DFT results

compound; system; method; remark; result
reaction Mo((CH3)3CN)2(N(CH3)2)2* → Mo((CH3)3CN)(N(CH3)2)2* + (CH3)3CN* on Mo(111); -; harmonic transition-state theory on optB88-vdW//rev-vdW-DF2; the same calculation in rev-vdW-DF2 missed its lab check on barriers; "log10 of the forward rate constant in s⁻¹ (200 °C) 11.5; log10 of the forward rate constant in s⁻¹ (300 °C) 11.8; log10 of the forward rate constant in s⁻¹ (400 °C) 11.9; log10 of the backward rate constant in s⁻¹ (300 °C, per site at unit coverages) -5.4; log10 of the reaction probability per collision from the gas (300 °C) 0.0"
dissociation of adsorbed CHCHCHCCH into adsorbed CHCHCCH and CH on Ni/Si-terminated NiSi(010) (lattice parameters b < a < c); -; harmonic transition-state theory on RPBE//rev-vdW-DF2; -; "log10 of the forward rate constant in s⁻¹ (200 °C) -2.2; log10 of the forward rate constant in s⁻¹ (300 °C) 0.4; log10 of the forward rate constant in s⁻¹ (400 °C) 2.3; log10 of the backward rate constant in s⁻¹ (300 °C, per site at unit coverages) -2.1"
RhF(ads) → Rh(ads) + F(ads) on I-covered Rh(111) (4.0 I atoms/nm²); 1.01 nm² surface supercell; harmonic transition-state theory on optB88-vdW//rev-vdW-DF2; "the same calculation in rev-vdW-DF2 missed its lab check on clean surfaces' barriers; the saddle has no imaginary mode on a rigid slab"; "log10 of the forward rate constant in s⁻¹ (200 °C) 7.7; log10 of the forward rate constant in s⁻¹ (300 °C) 8.4; log10 of the forward rate constant in s⁻¹ (400 °C) 8.9; log10 of the backward rate constant in s⁻¹ (300 °C, per site at unit coverages) 10.3"
the reaction CH3C(C)CH* → CH3CC* + CH* on Ru(10-11); -; harmonic transition-state theory on optB88-vdW//rev-vdW-DF2; the same calculation in rev-vdW-DF2 missed its lab check on barriers; "log10 of the forward rate constant in s⁻¹ (200 °C) 6.5; log10 of the forward rate constant in s⁻¹ (300 °C) 7.6; log10 of the forward rate constant in s⁻¹ (400 °C) 8.4; log10 of the backward rate constant in s⁻¹ (300 °C, per site at unit coverages) 1.1"
bond scission of adsorbed Ti(CH₂)Cl₃ that gives TiCl₃* and CH₂* on Si-terminated C54-type TiSi₂(111); -; harmonic transition-state theory on r2SCAN+rVV10//rev-vdW-DF2; the same calculation in rev-vdW-DF2 missed its lab check on barriers; "log10 of the forward rate constant in s⁻¹ (200 °C) 9.6; log10 of the forward rate constant in s⁻¹ (300 °C) 10.1; log10 of the forward rate constant in s⁻¹ (400 °C) 10.5; log10 of the backward rate constant in s⁻¹ (300 °C, per site at unit coverages) 9.6"
surface reaction HCl* + O* → OH* + Cl* on the Ir(111) surface; -; harmonic transition-state theory on optB88-vdW//rev-vdW-DF2; the same calculation in rev-vdW-DF2 missed its lab check on barriers; "log10 of the forward rate constant in s⁻¹ (200 °C, per site at unit coverages) 10.9; log10 of the forward rate constant in s⁻¹ (300 °C, per site at unit coverages) 10.9; log10 of the forward rate constant in s⁻¹ (400 °C, per site at unit coverages) 10.9; log10 of the backward rate constant in s⁻¹ (300 °C, per site at unit coverages) 5.8"
the reaction CH3OH* → CH2OH* + H* on Si-terminated MnP-type RhSi(011) (axes b < a < c); -; harmonic transition-state theory on RPBE//rev-vdW-DF2; -; "log10 of the forward rate constant in s⁻¹ (200 °C) -3.7; log10 of the forward rate constant in s⁻¹ (300 °C) -1.0; log10 of the forward rate constant in s⁻¹ (400 °C) 0.9; log10 of the backward rate constant in s⁻¹ (300 °C, per site at unit coverages) 0.1; log10 of the reaction probability per collision from the gas (300 °C) -14.9"
the reaction CH3CH(O)CH2NC* → CH2CH(O)CH2NC* + H* on Ni-terminated δ-Ni2Si(100) (axes b < a < c); -; harmonic transition-state theory on rev-vdW-DF2; this method missed its lab check on barriers; "log10 of the forward rate constant in s⁻¹ (200 °C) 3.7; log10 of the forward rate constant in s⁻¹ (300 °C) 5.4; log10 of the forward rate constant in s⁻¹ (400 °C) 6.5; log10 of the backward rate constant in s⁻¹ (300 °C, per site at unit coverages) 9.5"